Calculated properties

Compound & Space group & Theory & Im ε_inter at ħω = 3 eV & Im ε_inter at ħω = 5 eV \\
\hline
Y₆PdSe₅ & C2/m, #12 & DFT-r2SCAN & 4.0 & 7.1 \\